Computed values

Crystal, System, Method, Remark, "Relative Gibbs energy of the pre-reactive complex (25 °C, separated reactants as zero) [kJ mol⁻¹]", "Intermediate free energy referenced to the free reactants (bond broken, entering group bonded to the centre, 25 °C) [kJ mol⁻¹]", Gibbs free energy change from the separated reactants to the product complex at 25 °C [kJ mol⁻¹]
the aqueous cleavage of the Ge-Ge bond of GeH(GeH3)2-GeH3 (a cluster model of germanium) by HF2⁻ with NH4⁺, "3 further explicit waters, etchant at 1 mol/L, its parts already together, direct path with no adduct", ωB97M-V/SMD//B3LYP-D4, this method missed its lab check, 23.4, 152.0, 40.3